Hf2SeTe (space group Pc, No. 7)
functional: RPA@r2SCAN
formation energy referenced to the I41md phases of HfSe and HfTe: 74.42 meV atom⁻¹